{"compound": "In3Al2GaP6", "space_group": "#8", "method": "DFT (r2SCAN)", "mean separation ⟨d⟩ between gallium and its 4 closest neighbors [angstrom]": 2.389, "mean separation ⟨d⟩ between aluminum and its 4 closest neighbors [angstrom]": 2.397}
{"compound": "AlGaSe3", "space_group": "Cc", "method": "hybrid DFT (HSE06)", "mean separation ⟨d⟩ between gallium and its 4 closest neighbors [angstrom]": 2.434, "mean separation ⟨d⟩ between aluminum and its 4 closest neighbors [angstrom]": 2.410}
{"compound": "InGa2P2Sb", "space_group": "#8", "method": "DFT (r2SCAN)", "mean separation ⟨d⟩ between gallium and its 4 closest neighbors [angstrom]": 2.461, "mean separation ⟨d⟩ between indium and its 4 closest neighbors [angstrom]": 2.660}
{"compound": "GaAlPSb", "space_group": "#8", "method": "DFT (r2SCAN)", "mean separation ⟨d⟩ between gallium and its 4 closest neighbors [angstrom]": 2.525}
{"compound": "Ca2AlGa7", "space_group": "C222", "method": "DFT (PBEsol)", "mean separation ⟨d⟩ between gallium and its 4 closest neighbors [angstrom]": 2.566}
{"compound": "Cu2GaFeS4", "space_group": "#5", "method": "DFT (r2SCAN)", "remark": "doubtful: two programs disagree under PBEsol", "mean separation ⟨d⟩ between gallium and its 4 closest neighbors [angstrom]": 2.290}
{"compound": "Au2AlGaS4", "space_group": "#23", "method": "HSE06+D3", "mean separation ⟨d⟩ between gallium and its 4 closest neighbors [angstrom]": 2.298}
{"compound": "AlGaS2Se", "space_group": "#9", "method": "DFT (r2SCAN)", "mean separation ⟨d⟩ between gallium and its 4 closest neighbors [angstrom]": 2.333, "mean separation ⟨d⟩ between aluminum and its 4 closest neighbors [angstrom]": 2.305}
{"compound": "InGaAl10Sb2As10", "space_group": "#42", "method": "DFT (r2SCAN)", "mean separation ⟨d⟩ between gallium and its 4 closest neighbors [angstrom]": 2.535}
{"compound": "Pd2GaS3", "space_group": "Cm", "method": "DFT (r2SCAN)", "mean separation ⟨d⟩ between gallium and its 4 closest neighbors [angstrom]": 2.315}
{"compound": "InGa3As2Sb2", "space_group": "#8", "method": "DFT (r2SCAN)", "mean separation ⟨d⟩ between gallium and its 4 closest neighbors [angstrom]": 2.581}
{"compound": "In6AlGaAs2Sb6", "space_group": "Cm", "method": "DFT (PBEsol)", "mean separation ⟨d⟩ between gallium and its 4 closest neighbors [angstrom]": 2.688, "mean separation ⟨d⟩ between aluminum and its 4 closest neighbors [angstrom]": 2.701}
{"compound": "Al3GaGe4Se4", "space_group": "#6", "method": "r2SCAN+D3(BJ)", "mean separation ⟨d⟩ between gallium and its 4 closest neighbors [angstrom]": 2.480, "mean separation ⟨d⟩ between aluminum and its 4 closest neighbors [angstrom]": 2.458}
{"compound": "KGaSe2", "space_group": "#15", "method": "DFT (PBEsol)", "mean separation ⟨d⟩ between gallium and its 4 closest neighbors [angstrom]": 2.437}
{"compound": "Al5Ga3Sb4As4", "space_group": "#8", "method": "hybrid DFT (HSE06)", "mean separation ⟨d⟩ between gallium and its 4 closest neighbors [angstrom]": 2.571}
{"compound": "InGa3S4", "space_group": "#8", "method": "r2SCAN+D3(BJ)", "mean separation ⟨d⟩ between gallium and its 4 closest neighbors [angstrom]": 2.383, "mean separation ⟨d⟩ between indium and its 4 closest neighbors [angstrom]": 2.513}